Simulation summary

We ran r²SCAN on ZrRuPdIn (space group F-43m) and found that its CIELAB lightness L* is 74, its CIELAB a* is -1, its b* (CIELAB color) is -2 and its C* (CIELAB color) is 2.

We ran HSE on Na4VO4 (space group P-1) and found that its theoretical band gap is 2.20 eV.